formula  system  method  remark  doped-to-undoped band velocity ratio at the Fermi surface, corrected for supercell band folding  fraction of spectral weight remaining in the unfolded band at the Fermi surface (FS) [%]  relative F weight in the band's Fermi-surface states [%]  wavefunction weight of the undoped band on the replaced atom at kF [%]
heavily F-doped In₂O₃ (Ia-3) with 2.08% substitution on the O sublattice (9.5×10²⁰ cm⁻³)  periodic array of neutral dopants, at the undoped r2SCAN lattice, no spin-orbit coupling  r2SCAN  not checked against measurements  0.99  99  0.5  0.9